baddeleyite (zirconium oxide), Tc-on-Zr substitution (Tc$_\text{Zr}$), charge +1, spin 1, about C1 symmetry, nucleus: O with 1 Tc at 2.00 Å and 2 Zr at 2.10 to 2.11 Å, 2.0 Å from the atom with the most spin / HSE06 / smallest-magnitude principal value of the ¹⁷O hyperfine tensor: -1.70 MHz / principal component of A(¹⁷O) with the second-largest magnitude: 2.55 MHz / ¹⁷O A-tensor eigenvalue of largest magnitude: -8.23 MHz / core spin-polarisation contribution to A$_{iso}$(¹⁷O): 1.37 MHz
baddeleyite-type hafnium dioxide, C-on-O substitution complexed with a Nb-on-Hf substitution (C$_\text{O}$–Nb$_\text{Hf}$), charge 0, spin 1/2, on the O site with 4 Hf at a mean 2.20 Å, about C1 symmetry, nucleus: O with 3 Hf at 2.14 to 2.24 Å and 1 Nb at 2.23 Å, 2.53 Å from the atom with the most spin / HSE06 (remark: this charge is never the stable one) / smallest-magnitude principal value of the ¹⁷O hyperfine tensor: -17.7 MHz / principal component of A(¹⁷O) with the second-largest magnitude: -18.3 MHz / ¹⁷O A-tensor eigenvalue of largest magnitude: -51.1 MHz / core spin-polarisation contribution to A$_{iso}$(¹⁷O): 8.62 MHz
α-aluminium oxide (space group No. 167), N-on-O substitution complexed with a Zr-on-Al substitution (N$_\text{O}$–Zr$_\text{Al}$), charge -1, spin 1/2, about C1 symmetry, nucleus: O with 3 Al at 1.81 to 2.04 Å and 1 Zr at 2.22 Å, 2.22 Å from the atom with the most spin / HSE06 / smallest-magnitude principal value of the ¹⁷O hyperfine tensor: -4.87 MHz / principal component of A(¹⁷O) with the second-largest magnitude: -5.42 MHz / ¹⁷O A-tensor eigenvalue of largest magnitude: -16.2 MHz / core spin-polarisation contribution to A$_{iso}$(¹⁷O): 1.90 MHz
HfZrO4 (space group Pc), C on O's site next to Ti on Hf's site, polar orthorhombic phase, Hf and Zr in alternate (001) planes, charge +1, spin 1/2, on the O site with 2 Hf and 1 Zr at a mean 2.11 Å, about C1 symmetry, nucleus: O with 2 Zr at 2.00 to 2.08 Å and 1 Ti at 2.33 Å, 2.64 Å from the atom with the most spin / HSE06 (remark: this charge is never the stable one) / smallest-magnitude principal value of the ¹⁷O hyperfine tensor: -8.75 MHz / principal component of A(¹⁷O) with the second-largest magnitude: -8.89 MHz / ¹⁷O A-tensor eigenvalue of largest magnitude: -21.4 MHz / core spin-polarisation contribution to A$_{iso}$(¹⁷O): 3.20 MHz
B1 magnesium monoxide, Ga-on-Mg substitution complexed with the Mg vacancy (Ga$_\text{Mg}$–V$_\text{Mg}$), charge 0, spin 1/2, about Cs symmetry, nucleus: O with 5 Mg at 2.13 to 2.23 Å, with the most spin / HSE06 (remark: HSE06, which gave the structure, may spread the hole too far) / smallest-magnitude principal value of the ¹⁷O hyperfine tensor: 68.3 MHz / principal component of A(¹⁷O) with the second-largest magnitude: 68.3 MHz / ¹⁷O A-tensor eigenvalue of largest magnitude: -278 MHz / core spin-polarisation contribution to A$_{iso}$(¹⁷O): 97.0 MHz
monoclinic gallia, Ge-on-Ga substitution complexed with a Zn-on-Ga substitution (Ge$_\text{Ga}$–Zn$_\text{Ga}$), charge +1, spin 1/2, on the Ga site with 4 O at a mean 1.84 Å and the Ga site with 4 O at a mean 1.84 Å, about C1 symmetry, nucleus: O with 2 Ga at 1.91 to 2.03 Å and 1 Zn at 2.01 Å, with the most spin / HSE06 / smallest-magnitude principal value of the ¹⁷O hyperfine tensor: 41.8 MHz / principal component of A(¹⁷O) with the second-largest magnitude: 42.5 MHz / ¹⁷O A-tensor eigenvalue of largest magnitude: -293 MHz / core spin-polarisation contribution to A$_{iso}$(¹⁷O): 96.1 MHz
rutile TiO2 (space group P42/mnm), Tc on Ti's site, charge +2, spin 1/2, about C2 symmetry, nucleus: O with 3 Ti at 1.90 to 2.04 Å, 3.57 Å from the atom with the most spin, mean of 2 alike / HSE06 / smallest-magnitude principal value of the ¹⁷O hyperfine tensor: 0.46 MHz / principal component of A(¹⁷O) with the second-largest magnitude: 0.60 MHz / ¹⁷O A-tensor eigenvalue of largest magnitude: -1.22 MHz / core spin-polarisation contribution to A$_{iso}$(¹⁷O): 0.28 MHz